PBEsol gives HfZrGe2As2 (space group P4mm) (remark: doubtful) a density of states N(E) averaged over approximately E_F ± 0.2 eV of 0.352 states/eV per atom. r2SCAN+SOC gives hexagonal MoO3 (space group P63, no. 173) (-2.4% (10-10) biaxial strain) a strain energy per atom of 8.652 meV/atom and a mean in-plane stress (negative in compression) of -4.876 GPa.